DFT results

Br6 Cs2 K1 Y1 (space group P4/mmm, No. 123), ordered, space group P4/mmm, 33% unlike pairs by SevenNet-0+D3(BJ) (machine-learned potential) → ΔE vs. Fm-3m order 103.9 meV/atom
Ba2ScBiO6 (space group P4/mmm), P4/mmm order with 33% unlike pairs by HSE06 (remark: doubtful: it includes the strain energy of another functional's geometry) → ΔE vs. Fm-3m order 58.86 meV/atom
Al1 Ga1 O2 Sr6 (space group P4/mmm, No. 123), ordered, space group P4/mmm, 67% unlike pairs by HSE06 (remark: doubtful: it includes the strain energy of another functional's geometry) → ΔE vs. Fm-3m order -0.078 meV/atom
Al2 Co1 Rh1 (space group Pm-3m, No. 221) by r2SCAN (remark: doubtful: it includes the strain energy of another functional's geometry) → ΔE vs. Fm-3m order -21.95 meV/atom
Pt6CuSb (space group P4/mmm), P4/mmm order with 67% unlike pairs by rev-vdW-DF2 (remark: doubtful: it includes the strain energy of another functional's geometry) → ΔE vs. Fm-3m order -19.29 meV/atom
Hf1 O6 Pb2 Ti1 (space group P4/mmm, No. 123), ordered, space group P4/mmm, 67% unlike pairs by PBEsol → ΔE vs. Fm-3m order 11.52 meV/atom
cesium silver bismuth chloride (space group P4/mmm, No. 123), ordered, space group P4/mmm, 33% unlike pairs by PBEsol → ΔE vs. Fm-3m order 56.77 meV/atom
Ba2MgWO6 (space group P4/mmm), P4/mmm order with 33% unlike pairs by HSE06 (remark: doubtful: it includes the strain energy of another functional's geometry) → ΔE vs. Fm-3m order 206.3 meV/atom
Fe6 Ni1 Pt1 (space group P4/mmm, No. 123), ordered, space group P4/mmm, 33% unlike pairs by AM05 (remark: doubtful: it includes the strain energy of another functional's geometry) → ΔE vs. Fm-3m order -15.96 meV/atom